Computed values

cleavage of hydrogen from surface-bound SiHN(CH3)2, with SiN(CH3)2 and H both staying adsorbed, on Mo3Si(110) terminated by silicon / RPBE//rev-vdW-DF2 (remark: not checked against measurements) / reaction energy at infinite separation of the adsorbed species: 0.31 eV
zinc-blende GaSb, C incorporated on the Sb sublattice (C(Sb)), charge -1, no free-carrier scattering / r²SCAN + T-matrix and Boltzmann transport (remark: this method missed its lab check on dopants that give free carriers; the defect's scattering is probably a little low) / lattice thermal conductivity κ_L (300 K, 1e17 defects/cm³): 36.2 W/mK / lattice thermal conductivity κ_L (300 K, 1e18 defects/cm³): 35.9 W/mK / k_L (300 K, defect conc. 1e19 cm⁻³): 33.1 W/mK / κ_L at 300 K with 1 × 10²⁰ defects/cm³: 21.6 W/mK / lattice part of the thermal conductivity at 300 K with 1 × 10²¹ defects per cm³: 8.49 W/mK